Within SCAN, TaAu3S2Te2 [Cmm2] (-2.4% biaxial strain in the (010) plane) is found to have a theoretical minimum vertical band gap of 1.182 eV. Within LDA, CdS [P-6m2] (remark: doubtful) is found to have a mean density of states in a window of roughly ±0.2 eV centred on EF of 0.204 states/eV per atom. A nanosheet of MoTiTe4 (+2% uniaxial strain along a shortest lattice vector) was studied in r²SCAN+rVV10, where its mean density of states in a window of roughly ±0.2 eV centred on EF equals 0.670 states/eV per atom. Within LDA, WC-type MoC (+0.5% uniaxial strain along [0001]) (remark: without LO-TO splitting) is found to have a highest optical phonon frequency at Γ of 620 1/cm. Bi2Se [P-3m1] (+1% biaxial strain in the (0001) plane) was studied in rVV10, where its theoretical VBM–CBM gap equals 0.0 eV. Al4O5 [Cmcm] was studied in PBEsol, where its volume per atom equals 10 A^3/atom. Within SevenNet-l3i5 (machine-learned potential), Rb2NaScF6 [Fm-3m] is found to have a volume per atom of 17 A^3/atom. ordered Hf0.25Zr0.75Se2 [Pmmm] was studied in PBE, where its volume per atom equals 24 A^3/atom. Within PBE, Rh is found to have a mean density of states in a window of roughly ±0.2 eV centred on EF of 1.285 states/eV per atom and an average electron speed at the Fermi level of 6.165 10⁵ m/s. rocksalt LiBr was studied in PBE+D3(BJ), where its formation enthalpy equals -1.8 eV per atom. In the lab, it shows a formation enthalpy of -83.9 kcal/mol, or -1.82 eV/atom (NaCl type, 298 K). Within PBE+U, LiMn2O3F [Pnma] is found to have a lattice parameter a of 5.846 angstrom, a unit-cell parameter b of 6.127 angstrom and a c lattice constant of 8.764 angstrom. Within PBEsol, TiInP2 [P4/mmm] (on the lattice of ScInP2) is found to have a mean density of states in a window of roughly ±0.2 eV centred on EF of 0.616 states/eV per atom, an average electron speed at the Fermi level of 4.614 10⁵ m/s and a maximum local spin moment of 0.001 Bohr magnetons. BiLi [P4/mmm] was studied in PBEsol, where its mean density of states in a window of roughly ±0.2 eV centred on EF equals 0.319 states/eV per atom and its average electron speed at the Fermi level equals 13.69 10⁵ m/s. Within revPBE+D3(BJ), SiO2 [Imma] is found to have an effective mass of electrons of 0.61 m₀. Experimentally, SiO2 (amorphous) has an electron mass of 0.5 m_e (film, tunnelling effective mass, thermally grown thin oxide, Fowler-Nordheim tunnelling). AuNaCs2Cl6 [I4/mmm] (-1.2% biaxial strain in the (110) plane) was studied in MACE-MPA-0+D3(BJ) (machine-learned potential), where its volume per atom equals 30 A^3/atom. Within PBEsol, CrBaSb2 [I4/mmm] (at 6 GPa) is found to have a mean density of states in a window of roughly ±0.2 eV centred on EF of 0.693 states/eV per atom and a maximum local spin moment of 2.955 Bohr magnetons. NbO2 [Fm-3m] (at 6 GPa) was studied in LDA, where its theoretical VBM–CBM gap equals 0.0 eV. Experimentally, NbO2 (I41/a) at ambient pressure has a band gap of 0.88 eV. Within revPBE, FePtPdNi [Cmmm] is found to have a net magnetization of 1.1 Bohr magnetons per atom. Within MACE-MPA-0 (machine-learned potential), Ni5Pd3 [P2/m] (+1.5% shear strain between [100] and [010]) is found to have an energy relative to the unstrained structure of 0.834 meV/atom and a shear stress component of 1.401 GPa. Pt2Ni2GeSi [Cm] was studied in SevenNet-l3i5 (machine-learned potential) (remark: doubtful: it relaxed to a cell whose proportions differ from the given one's by over 8%), where its formation enthalpy equals -0.5 eV per atom. Within r2SCAN, a nanosheet of ordered Hf0.5Zr0.5TeSe (-0.8% biaxial strain in its plane) is found to have a theoretical VBM–CBM gap of 0.0 eV. Within LDA, Ca2ZrTiO6 [Pmm2] (remark: doubtful) is found to have an orientationally averaged effective hole mass (harmonic average) of 1.706 m₀. Ni3PtFe3 [R3m] was studied in PBE, where its formation enthalpy equals 0.0 eV per atom. cubic perovskite SrNbO3 [Pm-3m] (-1% uniaxial strain along [110]) was studied in PET-OMAD-S (machine-learned potential), where its lowest zone-center optical phonon frequency (negative if imaginary) equals 70.15 1/cm.